Compound & System & Theory & Remark & Result \\
\hline
interstitial C at the Σ5 (310)[001] symmetric tilt grain boundary in L12 Al3Sc & one solute atom per 1.06 nm² & RPBE & not checked against measurements & Rice-Wang change in cleavage work per impurity atom (negative when embrittling), impurity at its minimum-energy site on either cleaved surface -0.07 eV \\
H at the Σ3 (112)[1-10] symmetric tilt grain boundary of bcc Mo & 1 solute atom per 0.73 nm² & r²SCAN & only its sign was checked against measurements & Rice-Wang change in cleavage work per impurity atom (negative when embrittling), impurity at its minimum-energy site on either cleaved surface -0.90 eV; change in work of separation per unit area (solute at its most stable site on either fracture surface) -0.20 J m-2 \\
interstitial C at the (111) twin boundary in MnP-type NiSi & one solute atom per 1.14 nm² & r²SCAN & not checked against measurements; the cut leaves faces that lie above the crystal's plain ones & Rice-Wang change in work of separation per solute atom, solute left in its as-cleaved position (negative if embrittling) 0.71 eV; W$_{sep}$(segregated) − W$_{sep}$(clean), as-cleaved solute position 0.10 J m-2; ΔE$_{FS}$, interstitial solute from bulk NiSi to the cleaved surface, solute not relocated after cleavage (negative if bound) -0.98 eV \\
In impurity at the Σ7 (21-30)[0001] symmetric tilt grain boundary in hexagonal close-packed Ru & 1 solute atom per 0.61 nm² & RPBE & only its sign in r2SCAN was checked against measurements; the host has moments that may be an artifact & Rice-Wang change in work of separation per solute atom, solute left in its as-cleaved position (negative if embrittling) -0.61 eV \\
S replacing Ru at the Σ7 (321) symmetric tilt boundary about [-111] in CsCl-type RuAl & 1 solute atom per 1.00 nm² & RPBE & not checked against measurements & Rice-Wang change in cleavage work per impurity atom (negative when embrittling), impurity at its minimum-energy site on either cleaved surface -2.01 eV \\
interstitial O at the coincidence interface of tetragonal WSi2(110) with N-terminated TiN(111) & one solute atom per 0.71 nm², matched at 4:9 surface cells, rotated by 0.2°, TiN strained by 1.2% and 0.4% & PBEsol & the same calculation in r2SCAN missed its lab check; an idealized interface, with no sites tried inside the TiN & change in ideal work of separation per segregant atom, Rice-Wang thermodynamic model, segregant on the TiN fracture surface (negative if embrittling) 2.67 eV \\
S at the coincidence interface of Rh(111) with bcc Ta(110) & one solute atom per 0.75 nm², with Ta strained -0.4% and -2.4% to fit a 6:5 surface-cell match at 19.5° rotation & r²SCAN & this method missed its lab check; an idealized interface, with no sites tried inside the Ta; the host has moments that may be an artifact; the conductor would break within itself first & Rice-Wang strengthening energy per solute atom (positive = strengthening, negative = embrittling), solute remaining on the Ta surface -3.67 eV; W$_{sep}$(segregated) − W$_{sep}$(clean), solute on the Ta free surface -0.78 J m-2 \\
S substituting for Co at the Σ9 (221)[1-10] symmetric tilt grain boundary in fluorite CoSi2 & 1 solute atom per 1.27 nm² & RPBE & not checked against measurements & Rice-Wang change in cleavage work per impurity atom (negative when embrittling), impurity at its minimum-energy site on either cleaved surface -2.38 eV \\
S substituting for Al at the coincidence interface of Al-terminated θ-CuAl2(001) with two sheets of graphene & area per solute 1.08 nm², commensurate at 3:20 surface cells, twist angle of 15°, in-plane strains of 3.5% and -0.4% in the graphene & r2SCAN+rVV10 & the same calculation in r2SCAN missed its lab check; an idealized interface, with no sites tried inside the graphene & change in ideal work of separation per segregant atom, Rice-Wang thermodynamic model, segregant on the CuAl$_2$ fracture surface (negative if embrittling) -0.54 eV; change in Griffith work of interfacial separation due to the solute, per unit area, solute on the CuAl$_2$ free surface after cleavage -0.08 J m-2 \\
Hf at the Cu(111)/TiN(111) coincidence interface with N-terminated TiN & one impurity atom per 0.66 nm², near-coincidence match of 4:3 surface cells, in-plane rotation 30°, misfit accommodated by straining TiN -2.4% and -2.4% & RPBE & the same calculation in r2SCAN missed its lab check; an idealized interface, with no sites tried inside the TiN; the two sides sheared, so it depends on the coverage & Rice-Wang strengthening energy per solute atom (positive = strengthening, negative = embrittling), solute remaining on the Cu surface 2.70 eV \\
Ge segregated at the Σ9 (221)[1-10] symmetric tilt grain boundary in fcc Cu & 1 solute atom per 0.77 nm² & PBEsol & only its sign in r2SCAN was checked against measurements & Rice-Wang change in cleavage work per impurity atom (negative when embrittling), impurity at its minimum-energy site on either cleaved surface -0.60 eV \\
interstitial F at the coincidence interface of Al3Sc(111) with O-terminated α-quartz SiO2(0001) & one solute atom per 0.87 nm², matched at 3:4 surface cells, rotated by 30°, SiO2 strained by 1.7% and 1.7% & RPBE & the same calculation in r2SCAN missed its lab check; an idealized interface, with no sites tried inside the SiO2; the partner has distorted; a lower structure may exist; the conductor would break within itself first; the fracture surfaces are metastable; the bare oxygen-rich face may have a lower form & change in ideal work of separation per segregant atom, Rice-Wang thermodynamic model, segregant on the Al$_3$Sc fracture surface (negative if embrittling) 0.13 eV \\
Si at the coincidence interface of Mo(001) with TiN(001) & one solute atom per 0.79 nm², matched at 8:9 surface cells, rotated by 45°, TiN strained by -0.7% and -0.7% & r²SCAN & this method missed its lab check; an idealized interface, with no sites tried inside the TiN & change in ideal work of separation per segregant atom, Rice-Wang thermodynamic model, segregant on the TiN fracture surface (negative if embrittling) 3.01 eV; change in Griffith work of interfacial separation due to the solute, per unit area, solute on the TiN free surface after cleavage 0.61 J m-2 \\
C at the coincidence interface of Cu(111) with Ta-terminated rock-salt TaN(111) & one solute atom per 0.72 nm², matched at 13:9 surface cells, rotated by 13.9°, TaN strained by -2.3% and -2.3% & r²SCAN & this method missed its lab check; an idealized interface, with no sites tried inside the TaN; the partner has distorted; the conductor would break within itself first & change in ideal work of separation per segregant atom, Rice-Wang thermodynamic model, segregant on the TaN fracture surface (negative if embrittling) -1.38 eV; change in Griffith work of interfacial separation due to the solute, per unit area, solute on the TaN free surface after cleavage -0.31 J m-2 \\
interstitial N at the coincidence interface of tetragonal MoSi2(110) with Ti(0001) & one solute atom per 0.71 nm², with Ti strained 2.8% and 2.5% to fit a 4:9 surface-cell match at 0.1° rotation & RPBE & the same calculation in r2SCAN missed its lab check; an idealized interface, with no sites tried inside the Ti; the conductor would break within itself first & change in ideal work of separation per segregant atom, Rice-Wang thermodynamic model, segregant on the MoSi$_2$ fracture surface (negative if embrittling) 0.90 eV \\
P at the coincidence-site interface formed by Mo(110) and 3C-SiC(111) with Si termination & one impurity atom per 0.84 nm², near-coincidence match of 6:5 surface cells, in-plane rotation 19.5°, misfit accommodated by straining SiC 2.3% and 0.2% & PBEsol & the same calculation in r2SCAN missed its lab check; an idealized interface, with no sites tried inside the SiC & Rice-Wang strengthening energy per solute atom (positive = strengthening, negative = embrittling), solute remaining on the Mo surface -1.17 eV \\
WSi$_2$ (C11b), (114)[1-10] symmetric tilt GB, S on W site & 1 solute atom per 0.82 nm² & RPBE & not checked against measurements; a lower, rearranged form isn't counted & Rice-Wang change in cleavage work per impurity atom (negative when embrittling), impurity at its minimum-energy site on either cleaved surface -2.66 eV \\
W substituting for Ni at the Σ3 (111)[1-10] symmetric tilt grain boundary in CsCl-type NiAl & one solute atom per 0.57 nm² & PBEsol & not checked against measurements & Rice-Wang change in cleavage work per impurity atom (negative when embrittling), impurity at its minimum-energy site on either cleaved surface -0.20 eV \\
interstitial B at the coincidence interface of tetragonal MoSi2(110) with β-Si3N4(0001) & one impurity atom per 0.53 nm², near-coincidence match of 3:1 surface cells, in-plane rotation 29.9°, misfit accommodated by straining Si$_3$N$_4$ 3.1% and 2.8% & r²SCAN & this method missed its lab check; an idealized interface, with no sites tried inside the Si3N4; the fracture surfaces are metastable; may not be fully relaxed & change in ideal work of separation per segregant atom, Rice-Wang thermodynamic model, segregant on the MoSi$_2$ fracture surface (negative if embrittling) 1.68 eV; change in Griffith work of interfacial separation due to the solute, per unit area, solute on the MoSi$_2$ free surface after cleavage 0.51 J m-2 \\
Cl substituting for Cu at the coincidence interface of Al-terminated θ-CuAl2(001) with TiN(001) & one impurity atom per 0.72 nm², near-coincidence match of 1:4 surface cells, in-plane rotation 0°, misfit accommodated by straining TiN 0.3% and 0.3% & RPBE & the same calculation in r2SCAN missed its lab check; an idealized interface, with no sites tried inside the TiN & change in ideal work of separation per segregant atom, Rice-Wang thermodynamic model, segregant on the CuAl$_2$ fracture surface (negative if embrittling) -1.95 eV \\
interstitial B at the Al$_3$Sc(111)/N-terminated TiN(111) coincidence interface & one impurity atom per 0.87 nm², near-coincidence match of 1:4 surface cells, in-plane rotation 0°, misfit accommodated by straining TiN -3.4% and -3.4% & r²SCAN & this method missed its lab check; an idealized interface, with no sites tried inside the TiN; the conductor would break within itself first & change in ideal work of separation per segregant atom, Rice-Wang thermodynamic model, segregant on the TiN fracture surface (negative if embrittling) -4.20 eV; change in Griffith work of interfacial separation due to the solute, per unit area, solute on the TiN free surface after cleavage -0.78 J m-2 \\
S at the Σ9 (221)[1-10] symmetric tilt grain boundary in fcc Rh & one solute atom per 0.87 nm² & PBEsol & only its sign in r2SCAN was checked against measurements & Rice-Wang change in work of separation per solute atom, solute left in its as-cleaved position (negative if embrittling) -1.75 eV \\
chlorine at the coherent interface between Ir(111) and Ru(0001) & one solute atom per 0.77 nm², with Ru strained 0.5% and 0.5% to fit a 1:1 surface-cell match at 0° rotation & r²SCAN & this method missed its lab check; an idealized interface, with no sites tried inside the Ru; the conductor would break within itself first & Rice-Wang strengthening energy per solute atom (positive = strengthening, negative = embrittling), solute remaining on the Ru surface -6.37 eV; W$_{sep}$(segregated) − W$_{sep}$(clean), solute on the Ru free surface -1.33 J m-2 \\
Mn substituting for Si at the coincidence interface of C54 TiSi2(001) with Si-terminated 3C-SiC(111) & one solute atom per 0.59 nm², matched at 3:7 surface cells, rotated by 10.7°, SiC strained by 1.6% and 1%, with a the shortest axis and c the longest & r²SCAN & this method missed its lab check; an idealized interface, with no sites tried inside the SiC; includes a transfer of charge that parted faces wouldn't have & change in ideal work of separation per segregant atom, Rice-Wang thermodynamic model, segregant on the SiC fracture surface (negative if embrittling) 1.24 eV; change in Griffith work of interfacial separation due to the solute, per unit area, solute on the SiC free surface after cleavage 0.34 J m-2 \\